## Pb2FeNbO6 in Fm-3m
r2SCAN+SOC results
remark: not the ground state
max. atomic spin moment m_s: 4.136 μ_B
maximum absolute site-resolved orbital moment m_orb: 0.013 μ_B
measured: PbFe0.5Nb0.5O3 (alloy, rhombohedral perovskite, R3): ordered moment 0.8 μB (polycrystal, for Fe, 77 K, neutron diffraction)